Simulation summary

MgCu2-type Zn2Zr(110) slab by r²SCAN => WF 4.2 eV
CeRb2S3 (C2/m, No. 12) by HSE => calculated electronic band gap 2.2 eV
InBrCl2 (P42/mnm, No. 136) by r2SCAN+rVV10 => crystal density 4.19 g/cc, decomposition energy ΔEd (compound minus competing phases) 46 meV atom⁻¹, cohesive energy per atom 2.93 eV per atom
Nb2InC (R-3m) by r²SCAN => V/N 16 Å3/atom
Ag2S (silver sulfide) (Cmcm, No. 63), (010) face by r²SCAN (remark: on (010), next to Ag and S) => dissociative adsorption barrier of gas-phase H2 (r2SCAN) 1.36 eV, r2SCAN final-state (FS) energy of H2 split into neighbouring adsorbates 1.13 eV
CoZn2CuS4(110) slab (I-42m, No. 121) by r²SCAN => surface energy σ 0.6 J/m²
SrCu2SiS4 (I-42m), face: (0 0 1) by r2SCAN+rVV10 => average surface energy γ_avg of the Wulff particle 0.59 J/m², Wulff area fraction of the main facet family 37 %, flatness of the equilibrium crystal habit 1.13, elongation of the equilibrium crystal habit 1, equilibrium morphology sphericity 0.91, E_f of a 5 nm nanoparticle -0.949 eV per atom
Ir2Si (Pnma), (210) surface by r²SCAN => WF 5.1 eV
HfSc2Au2Ba6O10 (I4/mmm, No. 139) by r²SCAN => net magnetic moment μ 0.0 μ_B/atom
ordered NiGe0.5Si1.5 (P-4m2, No. 115), hydrogen interstitial by r²SCAN => binding energy for single-H insertion -1.51 eV, ΔV on adding one H atom 7.4 Å3, change in total magnetic moment of the cell on adding one H atom 0.00 μB
Rb6Cu3MnTa2Se4S8 (Fddd), (010) surface by r²SCAN => WF 4.0 eV
HeLi4Mg2Zr4As2P6 (P1, No. 1), non-spin-polarized by r²SCAN => V/N 22 Å3/atom
MgLi2SiTe3Se (Cm, No. 8) by r2SCAN+rVV10 => shear modulus G 13 GPa, Young's modulus E 35 GPa
PbPt8 (I4/mmm, No. 139) by r²SCAN => calculated electronic band gap 0.0 eV
TiCd2GeO6 (P21/c, No. 14) by HSE => calculated Eg (direct) 3.60 eV, calculated electronic band gap Eg with SOC included 3.60 eV
Ga2Co2GeSb (R3m, No. 160) by GGA-PBEsol => net magnetic moment μ 0.0 μ_B/atom
ZnO (P63/m) by HSE => calculated Eg (direct) 2.72 eV, crystal density 4.70 g/cc, decomposition energy ΔEd (compound minus competing phases) 75 meV atom⁻¹ [observed: ZnO (P63mc): band gap = 3.44 eV (0 K, direct); ZnO (wurtzite, P63mc): density = 5.7 g/cm³ (300 K)]
Sn16In15AgO56 (R-3m, No. 166) by r²SCAN => net magnetic moment μ 0.0 μ_B/atom
IrZn (P-6m2) by r²SCAN => E_f -0.2 eV per atom
Pd5Ni6W4(001) slab (Immm, No. 71), non-spin-polarized by r²SCAN => surface energy σ 1.7 J/m²
TiFe2Si (Cm, No. 8) by r²SCAN => crystal density 6.19 g/cc, decomposition energy ΔEd (compound minus competing phases) 99 meV atom⁻¹, cohesive energy per atom 5.10 eV per atom, D(EF) 0.38 per eV per atom
AlBeMgCuS4 (I-4, No. 82) by r2SCAN, averaged at 300 K, over all directions => average effective mass of holes 3.82 m_e
NaCaBF4SO4 (I-4m2, No. 119) by r2SCAN+rVV10 => calculated electronic band gap 6.6 eV
CuNiLa (Pnma, No. 62) by r²SCAN => net magnetic moment μ 0.0 μ_B/atom
MoBi23As8Te23Se(010) slab (P1, No. 1) by r2SCAN+rVV10 => surface energy σ 0.4 J/m²
Al4NiBeO8 (P63mc, No. 186) by r2SCAN+U => maximum magnetic moment on an individual atom 1.71 μB, magnetization 0.00 T, energy of the lowest non-ferromagnetic order relative to the ferromagnetic state -3 meV per magnetic atom
Pt4Co (I4/mmm, No. 139) by r²SCAN => shear modulus G 83 GPa, Young's modulus E 224 GPa
Pr23TlAs8O48(1-11) slab (P1, No. 1) by r²SCAN => surface energy σ 0.7 J/m²
ScGeSe3 (R-3, No. 148) by r2SCAN+rVV10 => shear modulus G 20 GPa, Young's modulus E 50 GPa
SnTiTe (P4/nmm, No. 129) by r²SCAN => net magnetic moment μ 0.0 μ_B/atom
ZnK4O3 (Cc, No. 9) by r²SCAN => E_f -1.4 eV per atom
IrBa2O6(331) slab (Fm-3m, No. 225) by r²SCAN => surface energy σ 0.4 J/m²